First-principles data

4H-SiC, C–Si complex (C_Si–Si_C), 4H polytype, charge +1, spin 1/2, on the hexagonal site of C and the quasi-cubic site of Si, about Cs symmetry, nucleus: C with 1 C at 1.65 Å and 3 Si at 1.90 to 1.96 Å, 2.71 Å from the atom with the most spin, mean of 2 alike by PBEsol on HSE06 geometries => isotropic ¹³C hyperfine coupling a 3.73 MHz, axial ¹³C hyperfine coupling b (A∥ = a + 2b) 1.37 MHz, net spin on the atom (in its Voronoi cell) 0.012 electrons